compound	theory	remark	0 K thermochemical threshold energy [eV]
gas-phase dissociative electron attachment e⁻ + GaMeCl → GaCl + CH3⁻	ωB97M-V//ωB97X-D3(BJ)	not checked against measurements	0.75